Calculated properties

| crystal | symmetry | functional | remark | lowest photon energy with direct absorption coefficient α_dir ≥ 1 μm⁻¹ [eV] | calculated offset of the absorption onset above the band gap [eV] | lowest photon energy with direct absorption coefficient α_dir ≥ 10 μm⁻¹ [eV] | linear absorption coefficient (direct transitions, 589 nm) [per μm] | ideal solar cell efficiency for a 0.5 μm thick absorber with direct absorption only [%] |
|---|---|---|---|---|---|---|---|---|
| monoclinic V3AsO9 | Cc | r²SCAN shifted to the HSE06 gap | - | 3.44 | 0.04 | 4.37 | 0.00 | 1.4 |
| K2O2 | Cmce | r²SCAN shifted to the HSE06 gap | - | 4.37 | 0.25 | 4.94 | 0.00 | 0.0 |
| Tl2TcBr2Cl4 | I4/mmm | r²SCAN+rVV10 shifted to the HSE06 gap | - | 2.96 | 0.30 | 3.18 | 0.00 | 4.7 |
| monoclinic Tl2ErBr5 | C2/c | r²SCAN+rVV10 shifted to the HSE06 gap | 4f levels left out | 4.39 | 0.30 | 4.57 | 0.00 | 0.0 |